{"compound": "intermetallic Ni₂AuZn(100) slab", "space_group": "Pmmn, No. 59", "system": "slab thickness = 6.4 Å", "method": "LDA", "density of states within about 0.2 eV of the Fermi level [states/eV per atom]": 1.172}
{"compound": "ordered Zr₀.₇₅Ti₀.₂₅Te₂", "space_group": "R3̄m, No. 166", "system": "2D sheet, 2 layers thick", "method": "LDA", "remark": "doubtful", "density of states within about 0.2 eV of the Fermi level [states/eV per atom]": 0.276}
{"compound": "intermetallic Fe₂Co₃Ni₂(100) slab", "space_group": "C2/m, No. 12", "system": "slab thickness = 11.5 Å", "method": "HSE06", "density of states within about 0.2 eV of the Fermi level [states/eV per atom]": 0.268, "spin polarisation near the Fermi level [%]": -19.24, "largest spin moment on one atom [μB]": 3.426}
{"compound": "titanium zinc oxide Ti₂ZnO", "space_group": "Cmcm, No. 63", "system": "(110) face, slab thickness = 8.7 Å", "method": "PBEsol", "density of states within about 0.2 eV of the Fermi level [states/eV per atom]": 0.720}
{"compound": "USi3", "space_group": "Pm-3m", "method": "N12", "density of states within about 0.2 eV of the Fermi level [states/eV per atom]": 0.818, "mean Fermi velocity [10⁵ m/s]": 3.945}
{"compound": "HfNiP", "space_group": "Pnma", "system": "(010) surface, 5.5 Å film", "method": "rev-vdW-DF2", "density of states within about 0.2 eV of the Fermi level [states/eV per atom]": 0.813}
{"compound": "intermetallic TiTa₈", "space_group": "I4/mmm, No. 139", "method": "PBEsol", "density of states within about 0.2 eV of the Fermi level [states/eV per atom]": 1.474}
{"compound": "intermetallic MgScNiCu(110) slab", "space_group": "F4̄3m, No. 216", "system": "slab thickness = 6.6 Å", "method": "PBEsol", "density of states within about 0.2 eV of the Fermi level [states/eV per atom]": 0.751}
{"compound": "intermetallic La₃NiSn(101̄0) slab", "space_group": "P6₃/mmc, No. 194", "system": "slab thickness = 19.2 Å", "method": "HISS", "density of states within about 0.2 eV of the Fermi level [states/eV per atom]": 0.743}
{"compound": "intermetallic MgLa₂(001) slab", "space_group": "Cmcm, No. 63", "system": "slab thickness = 8.6 Å", "method": "r2SCAN", "remark": "doubtful: the cells may differ in a second way, such as a distortion that only some of them made, so their differences needn't come from the stated change", "density of states within about 0.2 eV of the Fermi level [states/eV per atom]": 1.533}
{"compound": "Pt₃TaTeSe₇", "space_group": "Pm, No. 6", "system": "2D sheet, 1L nanosheet", "method": "rVV10", "density of states within about 0.2 eV of the Fermi level [states/eV per atom]": 0.453}
{"compound": "intermetallic Ti₄CoZn₃(110) slab", "space_group": "P4/mmm, No. 123", "system": "slab thickness = 4.3 Å", "method": "HSE06", "density of states within about 0.2 eV of the Fermi level [states/eV per atom]": 0.366, "spin polarisation near the Fermi level [%]": 21.81, "largest spin moment on one atom [μB]": 1.644}